Simulation summary

1. Li3SbS3 (lithium thioantimonite) (R-3, no. 148), substitutional silicon on the antimony site (SiSb), 1 out of 4: DFT-PBEsol net spin magnetization integrated over the cell 1.001 μ_B, largest local magnetic moment (spin contribution) 0.247 μ_B
2. InAl2SbAs2 (Imm2), (100) surface, 4.2 Å film: DFT (LDA) VBM depth below vacuum 5.3 eV
3. Fe5Ni2 (C2/m), (100) surface, 8.2 Å film: DFT-PBE DOS within ~0.2 eV of E_F 1.019 states/eV per atom, near-E_F spin polarization -57.30 %, largest local magnetic moment (spin contribution) 2.707 μ_B
4. Pt1 Si1 V1 (110) surface (F-43m, no. 216), slab thickness = 4.1 Å: DFT-PBEsol largest local magnetic moment (spin contribution) 0.990 μ_B
5. Ge (Ia-3), (110) surface, 7.3 Å film, hydrogen-capped: DFT (LDA) EA 4.0 eV
6. S1 Se2 Y2 (11-20) surface (P-6m2, no. 187), slab thickness = 6.6 Å: HSE06@PBE calculated band gap 1.4 eV
7. SiO2 (silica) (Pna21, no. 33), (100) face, slab thickness = 10.2 Å: DFT-PBEsol nearest-neighbor distance averaged over all atoms 1.580 Å, extent of the slab's atomic coordinates along the surface normal 8.988 Å, separation of the closest pair of atoms 1.527 Å
8. Co1 Fe1 (010) surface (P21/m, no. 11), slab thickness = 6.0 Å: PET-OMat-S (machine-learned potential) surface energy 2.4 J/m2
9. Ag2 Al1 As2 Ga1 I2 (100) surface (C2, no. 5), slab thickness = 9.2 Å: SevenNet-l3i5 (machine-learned potential) surface energy 0.3 J/m2
10. Mo1 Se1 Te1 (Pmma, no. 51), freestanding sheet, 2-layer-thick film: DFT (LDA) electron effective mass 0.67 m0
11. Cd1 Sr1 (110) surface (Pm-3m, no. 221), slab thickness = 14.0 Å: DFT-r2SCAN nearest-neighbor distance averaged over all atoms 3.426 Å, extent of the slab's atomic coordinates along the surface normal 11.57 Å, separation of the closest pair of atoms 3.368 Å
12. Ru2Cl3Br3 (Pm): DFT-PBE (remark: doubtful) DOS within ~0.4 eV of E_F 0.584 states/eV per atom